VMn2Se3 (P21/m, No. 11) / r2SCAN+rVV10 / C46 12.2 GPa
InCrBF6 (P1, No. 1) / r2SCAN+U / C11 30.0 GPa / C12 17.6 GPa / C13 10.8 GPa / C22 34.4 GPa / C23 4.7 GPa / C33 19.9 GPa
Al2Ir3Ta (P4/mmm, No. 123) / r2SCAN / C11 489 GPa / C12 144 GPa / C13 182 GPa / C33 435 GPa / C44 161 GPa / C66 126 GPa
CrSbS3 (P21/m, No. 11) / r2SCAN+rVV10 / C46 0.3 GPa
W2GdRbO8 (C2/c, No. 15) / r2SCAN / C44 57.2 GPa / C55 55.1 GPa / C66 43.4 GPa / C15 -1.2 GPa / C25 13.4 GPa / C35 19.4 GPa
Ga4SrO7 (C2/c, No. 15) / r2SCAN / C11 159 GPa / C12 70.9 GPa / C13 72.1 GPa / C22 161 GPa / C23 63.7 GPa / C33 186 GPa
SnPtPd (P21/m, No. 11) / r2SCAN / C46 1.0 GPa
Al8Ga (I4/mmm, No. 139) / r2SCAN / C11 137 GPa / C12 66.9 GPa / C13 62.8 GPa / C33 145 GPa / C44 38.8 GPa / C66 31.2 GPa
Zr2InAl (P4/mmm) / r2SCAN / C11 179 GPa / C12 63.3 GPa / C13 69.8 GPa / C33 171 GPa / C44 84.4 GPa / C66 28.1 GPa
H9Si3N (P-1, No. 2) / r2SCAN+rVV10 / C44 2.3 GPa / C55 1.9 GPa / C66 6.0 GPa / C14 0.6 GPa / C15 0.1 GPa / C16 -0.3 GPa
Zn3Pd2Hf2 (C2/m, No. 12) / r2SCAN / C11 210 GPa / C12 110 GPa / C13 107 GPa / C22 231 GPa / C23 101 GPa / C33 209 GPa
Mn2SnV3P6O24 (P1, No. 1) / r2SCAN+U / C24 3.5 GPa / C25 -4.6 GPa / C26 12.3 GPa / C34 7.4 GPa / C35 -12.1 GPa / C36 4.9 GPa
Sr2MgPt7P3 (I-4m2) / r2SCAN / C11 215 GPa / C12 98.5 GPa / C13 123 GPa / C33 229 GPa / C44 69.7 GPa / C66 46.9 GPa
IrSnSe4 (C2/m, No. 12) / r2SCAN+rVV10 / C44 39.1 GPa / C55 13.1 GPa / C66 9.3 GPa / C15 2.3 GPa / C25 -7.2 GPa / C35 -17.0 GPa
C18H32CuN2O8P2 (P-1, No. 2) / r2SCAN+rVV10 / C44 7.7 GPa / C55 21.9 GPa / C66 8.2 GPa / C14 1.1 GPa / C15 -12.4 GPa / C16 -1.6 GPa
NdK2P2S7 (P21/c, No. 14) / r2SCAN+rVV10 / C11 34.3 GPa / C12 16.8 GPa / C13 25.1 GPa / C22 47.1 GPa / C23 15.9 GPa / C33 45.4 GPa
C10H12ClNO3 (P21) / r2SCAN+rVV10 / C46 -2.2 GPa
Co12Li2P7 (P-6, No. 174) / r2SCAN / C11 327 GPa / C12 147 GPa / C13 137 GPa / C33 260 GPa / C44 115 GPa
Ta2MgO6 (P42/mnm, No. 136) / r2SCAN / C11 262 GPa / C12 166 GPa / C13 124 GPa / C33 416 GPa / C44 94.3 GPa / C66 197 GPa
Sn2Ru2Y2C (C2/m, No. 12) / r2SCAN / C46 2.3 GPa
Sc2AuGe2 (P4/mbm) / r2SCAN / C11 160 GPa / C12 90.2 GPa / C13 73.7 GPa / C33 167 GPa / C44 73.3 GPa / C66 55.0 GPa
C11H7ClN4O (P-1, No. 2) / r2SCAN+rVV10 / C45 4.4 GPa / C46 0.9 GPa / C56 -1.3 GPa
AlPdO2 (R-3m, No. 166) / r2SCAN / C11 358 GPa / C12 112 GPa / C13 79.2 GPa / C33 655 GPa / C44 54.0 GPa / C14 3.2 GPa
NiFeHf4P2 (Pm, No. 6) / r2SCAN / C11 312 GPa / C12 110 GPa / C13 89.5 GPa / C22 272 GPa / C23 129 GPa / C33 251 GPa